Relaxed structures from a DFT study of interstitial H at the threading screw (c-type) dislocation in AlN (P63mc)

They can include metastable forms and reference structures, such as a clean host or a free molecule. Learned potentials proposed many of the starting structures, and made any amorphous part.

The defect in the dipole's cell (Al336HN336, charge -1), relaxed in r2SCAN:
673
Lattice="17.0646 -18.8737 2.4891 20.2065 18.8737 -2.4891 0 0 9.9566" pbc="T T T"
N 26.642 11.68 -1.429
N 17.369 11.683 -1.329
N 15.828 14.35 -1.324
N 20.456 11.691 -1.209
N 23.552 11.686 -1.242
N 18.906 14.407 -1.112
N 22.006 14.398 -1.06
Al 14.23 9.899 -1.011
Al 26.671 9.874 -0.887
Al 15.804 7.229 -0.811
Al 25.129 7.173 -0.752
Al 17.35 9.893 -0.76
Al 15.789 12.561 -0.824
N 20.457 17.106 -0.817
Al 20.456 9.885 -0.652
Al 23.565 9.877 -0.694
Al 25.117 12.572 -0.684
Al 18.905 7.193 -0.636
Al 22.018 7.18 -0.613
Al 18.895 12.588 -0.628
Al 22.007 12.579 -0.581
Al 17.352 4.508 -0.538
Al 23.593 4.479 -0.492
Al 17.33 15.282 -0.532
Al 20.463 4.494 -0.444
Al 20.45 15.276 -0.405
Al 18.903 1.81 -0.203
Al 22.021 1.802 -0.179
N 31.575 1.962 -0.218
N 4.926 4.504 -0.113
Al 17.308 -0.877 0.118
Al 20.422 -0.885 0.118
Al 1.827 0.88 0.07
Al 4.911 0.878 0.081
Al 36.022 0.88 0.101
H 30.727 1.499 0.134
N 7.987 4.614 0.099
Al 14.115 -0.918 0.211
Al 23.521 -0.888 0.178
Al 7.948 0.924 0.248
Al 32.968 0.875 0.174
N 9.34 2.076 0.176
N 32.878 4.548 0.157
N 27.978 -2.033 0.295
Al 26.57 -0.905 0.433
N 9.602 7.206 0.414
Al 15.766 -3.575 0.506
Al 6.462 3.593 0.479
N 11.066 -4.497 0.597
Al 25.071 -3.596 0.583
N 11.163 4.508 0.597
N 29.794 4.596 0.584
N 11.156 9.891 0.563
N 29.786 -4.491 0.687
Al 11.067 1.499 0.679
Al 12.663 -3.526 0.827
Al 29.684 -1.393 0.808
N 29.116 1.895 0.846
Al 31.337 3.57 0.839
Al 7.984 6.347 0.815
N 12.713 7.208 0.773
N 28.194 7.194 0.85
Al 26.6 -6.335 0.927
Al 9.454 3.772 0.887
N 14.26 9.906 0.891
N 7.977 -4.487 1.048
Al 28.08 -3.737 0.995
N 12.873 1.967 1.049
N 26.632 9.872 1.012
N 31.491 -1.912 1.11
N 26.694 4.408 1.1
N 14.283 4.559 1.111
N 15.82 7.216 1.09
N 25.106 7.154 1.144
N 17.361 9.909 1.14
N 15.798 12.621 1.073
Al 11.13 -6.283 1.171
N 9.562 -1.739 1.217
Al 11.122 6.308 1.178
Al 29.807 6.314 1.235
N 20.456 9.89 1.249
N 23.549 9.88 1.206
N 25.089 12.59 1.218
Al 9.574 -8.987 1.299
Al 29.737 -6.281 1.29
N 4.901 -4.481 1.337
N 18.907 7.184 1.265
N 22.011 7.167 1.289
Al 12.675 9.004 1.332
N 18.903 12.61 1.271
N 21.999 12.595 1.319
N 23.58 4.435 1.412
N 17.348 4.477 1.362
Al 28.221 8.973 1.445
N 17.339 15.323 1.359
Al 8.014 -6.304 1.541
Al 9.562 -3.62 1.505
N 6.432 -1.779 1.521
Al 28.358 3.521 1.458
N 20.452 4.467 1.458
Al 14.217 11.702 1.483
N 20.447 15.302 1.494
Al 31.309 -3.639 1.636
N 34.409 -1.74 1.599
N 25.064 1.671 1.646
N 15.763 1.752 1.599
Al 12.706 3.685 1.57
Al 26.695 6.233 1.611
Al 14.24 6.35 1.588
Al 15.787 9.015 1.631
N 3.355 -1.774 1.656
N 18.869 1.769 1.697
N 21.967 1.757 1.72
Al 25.116 8.954 1.707
Al 26.65 11.642 1.654
Al 17.33 11.704 1.748
Al 15.736 14.424 1.729
Al 17.339 6.301 1.827
Al 18.894 8.992 1.805
Al 22.008 8.975 1.835
Al 23.555 11.67 1.834
Al 6.467 -3.614 1.908
Al 15.775 3.611 1.932
Al 20.454 6.288 1.926
Al 23.578 6.261 1.867
Al 20.444 11.684 1.866
N 17.291 -0.928 2.013
N 20.402 -0.93 2.018
N 1.811 0.922 1.971
N 4.91 0.926 1.986
N 35.968 0.933 1.997
Al 25.165 3.522 1.983
Al 18.872 14.392 1.962
Al 21.997 14.374 2.016
Al 3.356 -3.605 2.065
N 14.087 -0.972 2.132
N 23.49 -0.967 2.085
N 7.952 0.937 2.112
N 32.775 0.967 2.09
Al 18.889 3.602 2.097
Al 22.012 3.587 2.118
Al 7.886 -0.891 2.218
Al 32.773 -0.921 2.223
Al 10.675 -0.724 2.199
Al 14.131 0.951 2.203
N 18.886 -14.374 2.314
N 18.86 -3.613 2.283
N 21.963 -3.631 2.321
N 26.483 -1.121 2.295
Al 4.896 -0.915 2.327
Al 35.955 -0.905 2.348
Al 28.89 0.763 2.264
Al 20.432 17.069 2.254
N 15.776 -14.36 2.388
N 15.747 -3.613 2.401
Al 1.801 -0.912 2.359
Al 17.309 0.912 2.358
Al 20.415 0.905 2.404
Al 23.496 0.88 2.417
N 10.975 0.992 2.434
N 6.48 3.618 2.385
N 17.328 -11.682 2.5
N 20.433 -11.684 2.483
N 18.876 -8.991 2.523
N 17.316 -6.297 2.501
N 20.421 -6.305 2.461
N 25.052 -3.701 2.484
N 23.527 -11.653 2.612
N 15.774 -8.992 2.624
N 21.977 -8.993 2.567
N 23.526 -6.337 2.567
N 29.563 -0.978 2.594
Al 26.403 0.688 2.579
N 14.223 -11.656 2.665
N 14.21 -6.33 2.69
N 12.635 -3.677 2.733
Al 15.734 -1.765 2.744
Al 18.854 -1.784 2.694
Al 21.943 -1.801 2.735
Al 3.361 1.779 2.662
Al 34.386 1.775 2.731
N 9.558 3.695 2.746
N 31.288 3.662 2.747
N 8.029 6.324 2.715
Al 17.335 -15.292 2.848
Al 20.432 -15.298 2.844
N 25.098 -9.007 2.755
N 26.637 -6.344 2.825
Al 6.441 1.782 2.77
N 12.653 -8.974 2.868
Al 20.41 -4.489 2.944
N 28.161 -3.727 2.854
Al 24.973 -1.893 2.916
Al 14.238 -15.281 2.99
Al 18.882 -12.599 3.022
N 11.103 -11.638 2.955
Al 17.32 -4.479 2.983
Al 9.497 1.848 3.045
Al 4.913 4.481 2.963
Al 15.784 -12.589 3.11
Al 21.975 -12.592 3.081
Al 17.335 -9.898 3.139
Al 20.424 -9.896 3.114
Al 18.874 -7.189 3.083
Al 21.961 -7.197 3.123
N 11.083 -6.298 3.072
Al 23.494 -4.53 3.051
N 11.163 6.28 3.079
N 29.741 6.302 3.14
Al 23.513 -9.878 3.238
N 9.534 -8.983 3.198
Al 15.789 -7.201 3.195
N 29.774 -6.276 3.192
Al 14.239 -4.534 3.181
Al 28.085 -1.878 3.18
Al 7.982 4.521 3.231
Al 32.886 4.525 3.195
N 12.711 8.979 3.233
Al 12.686 -12.565 3.336
Al 14.236 -9.88 3.309
Al 25.061 -7.211 3.31
Al 26.582 -4.541 3.339
Al 12.724 -1.956 3.324
Al 31.258 1.91 3.307
N 28.191 8.985 3.344
N 7.952 -6.331 3.441
N 9.42 -3.726 3.375
N 28.087 3.656 3.379
N 14.26 11.687 3.382
Al 26.635 -9.877 3.492
Al 12.681 -7.193 3.469
N 31.268 -3.495 3.532
N 12.673 3.526 3.467
N 14.252 6.278 3.483
N 26.616 6.294 3.513
Al 9.569 7.194 3.485
N 15.808 8.986 3.529
Al 11.132 -9.878 3.6
Al 28.183 -7.185 3.608
N 25.085 8.976 3.608
Al 11.125 9.894 3.643
N 17.357 11.696 3.645
N 26.633 11.664 3.555
N 15.811 14.416 3.615
Al 11.098 -4.512 3.663
Al 11.078 4.501 3.695
Al 29.722 4.49 3.686
N 17.349 6.274 3.726
N 18.903 8.982 3.705
N 21.999 8.975 3.736
N 23.549 11.689 3.735
Al 9.564 -7.209 3.824
Al 29.687 -4.482 3.789
N 6.425 -3.58 3.817
N 10.96 -1.375 3.8
N 15.787 3.567 3.822
N 20.446 6.273 3.825
N 23.542 6.258 3.769
N 20.453 11.69 3.768
N 29.587 1.318 3.862
N 25.079 3.516 3.897
Al 12.666 7.198 3.862
Al 28.215 7.187 3.915
N 18.905 14.401 3.865
N 22.009 14.398 3.917
N 3.337 -3.577 3.964
N 18.884 3.575 3.996
N 21.98 3.564 4.018
Al 14.227 9.898 3.969
N 7.903 -0.872 4.066
N 32.743 -0.84 4.135
N 14.121 0.869 4.117
Al 26.662 9.865 4.094
Al 15.778 12.602 4.13
Al 7.963 -4.599 4.163
Al 9.285 -2.06 4.202
Al 30.98 -1.658 4.229
N 4.881 -0.881 4.226
N 35.942 -0.874 4.241
Al 27.833 1.91 4.192
Al 14.2 4.494 4.164
Al 26.639 4.536 4.201
Al 15.779 7.2 4.166
Al 25.106 7.19 4.224
Al 17.338 9.895 4.213
N 20.473 17.101 4.155
N 1.792 -0.882 4.257
N 23.45 0.848 4.318
N 17.297 0.878 4.251
N 20.396 0.873 4.302
Al 12.458 1.771 4.277
Al 18.89 7.192 4.339
Al 20.45 9.884 4.324
Al 23.558 9.882 4.282
Al 18.893 12.584 4.348
Al 25.116 12.573 4.294
Al 4.897 -4.51 4.415
N 26.373 0.682 4.433
Al 17.316 4.499 4.436
Al 22.006 7.182 4.363
Al 22.006 12.579 4.396
Al 17.337 15.275 4.441
Al 20.438 4.496 4.532
Al 23.558 4.478 4.473
N 15.797 -1.822 4.64
N 18.877 -1.815 4.593
N 21.973 -1.831 4.635
Al 34.325 -1.784 4.625
N 3.391 1.807 4.561
Al 15.702 1.808 4.617
N 34.46 1.838 4.625
Al 20.455 15.273 4.569
N 17.324 -15.26 4.748
N 20.435 -15.265 4.744
Al 3.343 -1.812 4.739
Al 6.431 -1.814 4.657
N 6.527 1.806 4.671
N 20.424 -4.51 4.845
N 25.06 -1.905 4.806
Al 18.848 1.809 4.768
Al 21.942 1.802 4.807
Al 24.983 1.77 4.821
N 14.207 -15.25 4.886
N 18.883 -12.58 4.922
N 17.323 -4.508 4.882
N 9.71 1.854 4.903
N 4.948 4.495 4.866
N 15.769 -12.571 5.009
N 21.991 -12.575 4.982
N 17.33 -9.896 5.038
N 20.433 -9.891 5.015
N 18.877 -7.2 4.983
N 21.981 -7.206 5.024
N 23.529 -4.543 4.954
N 28.26 -1.894 5.037
Al 1.827 0.882 5.046
N 23.541 -9.883 5.138
N 15.786 -7.224 5.093
N 14.262 -4.61 5.077
Al 17.338 -0.88 5.087
Al 20.425 -0.888 5.099
Al 4.942 0.876 5.07
Al 35.999 0.89 5.058
N 8.065 4.512 5.121
N 32.927 4.64 5.088
Al 17.32 -17.09 5.152
N 12.657 -12.534 5.228
N 14.214 -9.871 5.207
N 25.1 -7.217 5.208
N 26.66 -4.543 5.235
N 12.907 -2.07 5.158
Al 14.3 -0.922 5.239
Al 23.525 -0.904 5.173
Al 8.137 0.919 5.176
Al 32.943 0.943 5.202
N 31.546 2.098 5.177
Al 26.666 -1 5.322
Al 18.881 -14.397 5.393
N 26.67 -9.89 5.391
N 12.649 -7.199 5.371
Al 18.88 -3.581 5.364
Al 21.976 -3.594 5.399
N 9.615 7.195 5.383
Al 15.776 -14.395 5.468
N 11.095 -9.88 5.5
N 28.232 -7.202 5.508
Al 20.427 -6.286 5.541
Al 15.787 -3.593 5.468
Al 6.485 3.576 5.473
N 11.158 9.887 5.543
Al 17.336 -11.698 5.578
Al 20.429 -11.694 5.562
Al 18.883 -8.99 5.601
Al 17.337 -6.287 5.576
N 11.086 -4.501 5.562
Al 25.065 -3.629 5.59
N 11.183 4.503 5.588
N 29.719 4.533 5.582
Al 14.236 -11.675 5.736
Al 23.516 -11.676 5.701
Al 15.797 -9.002 5.704
Al 21.973 -8.988 5.65
N 9.536 -7.199 5.725
Al 23.523 -6.304 5.655
N 29.793 -4.495 5.686
Al 11.177 -1.498 5.654
Al 29.783 1.549 5.674
Al 25.08 -8.995 5.836
Al 14.266 -6.346 5.783
Al 9.587 3.526 5.808
Al 31.439 3.814 5.84
Al 8.024 6.292 5.786
N 12.708 7.196 5.759
N 28.179 7.217 5.816
Al 12.68 -8.993 5.947
Al 26.632 -6.305 5.9
Al 12.794 -3.77 5.863
Al 28.182 -3.539 5.925
N 14.261 9.892 5.868
Al 11.126 -11.683 6.043
N 9.372 -1.963 6.015
N 27.977 1.971 6.049
N 14.269 4.491 6.047
N 26.64 9.9 5.994
N 15.835 12.566 6.033
Al 11.127 -6.304 6.136
N 7.964 -4.554 6.067
N 26.587 4.561 6.108
N 15.812 7.195 6.062
N 25.077 7.209 6.125
N 17.366 9.886 6.113
N 31.281 -1.665 6.248
N 12.683 1.74 6.214
Al 11.119 6.287 6.168
Al 29.78 6.319 6.198
N 18.904 7.181 6.241
N 20.456 9.89 6.226
N 23.544 9.9 6.184
N 25.102 12.604 6.193
Al 9.572 -8.998 6.274
Al 29.734 -6.27 6.28
N 4.9 -4.476 6.315
N 17.345 4.481 6.34
N 21.997 7.182 6.265
Al 12.676 8.994 6.31
N 18.916 12.597 6.25
N 22.007 12.599 6.297
N 20.445 4.473 6.435
N 23.536 4.474 6.375
Al 28.227 8.994 6.424
N 17.382 15.299 6.351
Al 8.008 -6.347 6.543
Al 9.541 -3.684 6.532
Al 31.285 -3.556 6.546
N 34.45 -1.769 6.529
N 15.812 1.781 6.521
Al 12.684 3.622 6.502
Al 28.174 3.698 6.533
Al 14.233 6.306 6.542
Al 14.232 11.686 6.451
N 20.472 15.298 6.469
N 3.372 -1.772 6.64
N 6.48 -1.751 6.553
Al 26.66 6.335 6.616
Al 15.787 8.997 6.603
Al 26.675 11.68 6.632
N 18.884 1.774 6.67
N 21.974 1.768 6.707
N 25.041 1.78 6.694
Al 25.111 8.994 6.692
Al 17.351 11.67 6.725
Al 15.824 14.316 6.725
Al 17.338 6.3 6.804
Al 23.56 6.29 6.844
Al 18.899 8.985 6.783
Al 22.007 8.985 6.813
Al 20.455 11.681 6.846
Al 23.565 11.684 6.813
Al 6.473 -3.61 6.886
N 1.843 0.921 6.945
Al 15.78 3.615 6.909
Al 20.451 6.291 6.904
Al 18.909 14.374 6.944
N 17.345 -17.059 7.049
Al 3.362 -3.604 7.046
N 17.336 -0.927 6.992
N 20.434 -0.925 7
N 4.957 0.927 6.964
N 36.026 0.931 6.961
Al 25.11 3.622 6.978
Al 22.018 14.374 6.995
N 14.293 -0.937 7.105
N 23.547 -0.929 7.066
N 33.007 0.948 7.071
N 8.161 0.975 7.096
Al 18.891 3.605 7.073
Al 22.004 3.6 7.101
N 26.738 -0.98 7.233
Al 8.112 -0.949 7.164
Al 32.979 -0.879 7.203
Al 11.581 0.712 7.192
Al 14.364 0.89 7.216
Al 26.691 0.951 7.201
Al 20.484 17.063 7.237
N 18.894 -14.376 7.293
N 18.878 -3.612 7.264
N 21.987 -3.618 7.298
Al 1.821 -0.912 7.335
Al 4.934 -0.914 7.308
Al 35.994 -0.907 7.313
Al 30.177 -0.645 7.257
Al 17.348 0.915 7.335
N 15.783 -14.358 7.368
N 20.433 -6.302 7.44
N 15.77 -3.617 7.374
N 11.264 -1.003 7.421
Al 20.435 0.91 7.386
Al 23.534 0.912 7.416
N 6.502 3.615 7.369
N 17.336 -11.68 7.478
N 20.445 -11.687 7.462
N 18.884 -8.992 7.502
N 21.991 -8.994 7.549
N 17.327 -6.299 7.476
N 25.1 -3.63 7.483
N 29.934 1.104 7.491
N 23.553 -11.681 7.597
N 14.238 -11.63 7.635
N 15.783 -8.984 7.603
N 23.544 -6.312 7.553
Al 3.391 1.779 7.635
N 25.106 -9.006 7.733
N 14.225 -6.319 7.683
N 12.691 -3.694 7.722
Al 18.886 -1.782 7.676
Al 21.989 -1.786 7.707
Al 6.515 1.764 7.705
Al 34.516 1.799 7.736
N 9.616 3.68 7.714
N 31.372 3.767 7.692
N 8.042 6.335 7.678
Al 17.339 -15.292 7.826
Al 20.444 -15.299 7.821
N 12.653 -8.971 7.847
N 26.657 -6.336 7.792
N 28.223 -3.656 7.834
Al 15.806 -1.782 7.766
Al 25.113 -1.772 7.825
N 11.098 -11.648 7.944
Al 20.43 -4.483 7.922
Al 31.53 1.915 7.881
Al 4.926 4.475 7.945
Al 14.236 -15.266 7.952
Al 18.889 -12.599 8.001
N 11.087 -6.275 8.037
Al 17.336 -4.483 7.957
Al 23.528 -4.49 8.031
Al 12.751 -1.85 8.03
Al 15.79 -12.582 8.083
Al 21.987 -12.6 8.063
Al 17.341 -9.895 8.118
Al 20.433 -9.896 8.093
Al 18.884 -7.188 8.061
Al 21.976 -7.19 8.102
N 11.167 6.303 8.07
N 29.757 6.335 8.088
Al 23.528 -9.892 8.215
N 9.537 -8.965 8.175
Al 15.801 -7.195 8.181
N 29.779 -6.288 8.181
Al 14.269 -4.519 8.209
Al 8.01 4.535 8.16
Al 32.939 4.557 8.223
N 12.713 8.991 8.21
Al 12.719 -12.512 8.325
Al 14.246 -9.863 8.288
Al 25.076 -7.204 8.281
Al 26.623 -4.528 8.274
Al 9.528 1.958 8.3
N 28.197 8.988 8.323
Al 12.683 -7.185 8.442
N 7.994 -6.272 8.437
N 31.431 -3.674 8.429
N 9.574 -3.525 8.43
Al 28.125 -1.915 8.412
N 28.25 3.602 8.404
N 12.827 3.728 8.371
N 14.293 6.333 8.443
N 14.265 11.684 8.353
Al 26.638 -9.887 8.468
N 26.656 6.275 8.513
Al 9.57 7.2 8.468
N 15.82 9.001 8.505
Al 11.128 -9.871 8.578
Al 28.188 -7.187 8.592
N 25.096 8.973 8.591
Al 11.123 9.893 8.62
Al 11.17 -4.498 8.661
Al 29.764 -4.485 8.743
Al 11.151 4.517 8.655
Al 29.84 4.549 8.662
N 17.364 6.282 8.708
N 23.553 6.262 8.745
N 18.912 8.979 8.685
N 22.004 8.976 8.715
Al 9.582 -7.19 8.815
N 6.459 -3.565 8.777
N 11.29 1.371 8.787
N 15.821 3.581 8.819
N 20.458 6.272 8.805
Al 12.683 7.213 8.829
N 3.361 -3.576 8.944
N 29.894 -1.279 8.871
N 25.117 3.569 8.867
Al 28.24 7.19 8.909
N 18.911 3.575 8.973
N 22.012 3.571 9.001
Al 8.046 -4.491 9.122
N 8.123 -0.867 9.078
N 32.995 -0.862 9.066
N 14.346 0.871 9.063
Al 28.524 1.8 9.069
Al 9.789 -1.767 9.232
N 1.831 -0.883 9.234
N 4.943 -0.88 9.201
N 36.017 -0.877 9.215
N 17.365 0.88 9.233
N 26.819 0.936 9.16
Al 12.964 2.06 9.194
Al 26.727 4.471 9.177
Al 14.284 4.6 9.164
Al 31.559 -1.997 9.25
N 20.453 0.879 9.283
N 23.577 0.874 9.301
Al 4.931 -4.498 9.391
N 3.373 1.809 9.534
Al 6.541 -1.806 9.573
N 18.859 -1.809 9.575
N 21.973 -1.817 9.605
N 6.452 1.822 9.6
N 34.49 1.829 9.632
N 17.341 -15.258 9.727
N 20.45 -15.265 9.721
Al 3.389 -1.811 9.71
N 15.724 -1.805 9.666
N 25.076 -1.815 9.719
Al 34.463 -1.813 9.657
Al 15.816 1.814 9.66
Al 25.216 1.781 9.678
N 20.42 -4.502 9.821
N 14.235 -15.236 9.858
N 18.887 -12.576 9.9
N 17.303 -4.496 9.859
N 23.531 -4.515 9.926
N 12.544 -1.851 9.888
N 15.779 -12.558 9.983
N 21.996 -12.58 9.962
N 17.327 -9.882 10.017
N 20.433 -9.888 9.993
N 18.871 -7.191 9.962
N 21.979 -7.197 9.999
Al 17.361 -17.089 10.129
N 23.538 -9.885 10.112
N 15.765 -7.189 10.077
N 14.187 -4.508 10.098
N 12.686 -12.511 10.222
N 14.218 -9.855 10.186
N 25.085 -7.229 10.179
N 26.61 -4.601 10.168
N 12.639 -7.182 10.339
Al 18.869 -3.577 10.341
Al 15.798 -14.379 10.443
Al 18.893 -14.394 10.371
N 26.667 -9.887 10.37
Al 21.971 -3.584 10.376
Al 20.433 -11.692 10.539
N 11.099 -9.86 10.473
N 28.221 -7.201 10.494
Al 20.424 -6.28 10.517
Al 17.342 -11.688 10.556
Al 18.882 -8.984 10.58
Al 21.973 -8.984 10.624
Al 17.329 -6.275 10.558
Al 23.521 -6.292 10.624
Al 14.257 -11.654 10.726
Al 23.522 -11.677 10.67
Al 15.793 -8.978 10.684
N 9.54 -7.187 10.712
Al 25.071 -9.001 10.812
Al 14.229 -6.288 10.755
Al 12.683 -8.973 10.925
Al 11.14 -11.657 11.015
N 17.351 -17.059 12.029
